First-principles data

calcite lutetium orthoborate, gap: HSE06, wavelength: 470, thickness: 500 / r²SCAN with independent particles and HSE06's gap, at 470 nm / n at 470 nm (for ħω < direct E_g) 1.805 / birefringence Δn at 470 nm for a photon energy below the direct gap 0.057